Calculated properties

At the DFT-r2SCAN level, the (0001) surface of La5Ge3 (space group P63/mcm) shows a work function φ of 2.19 eV.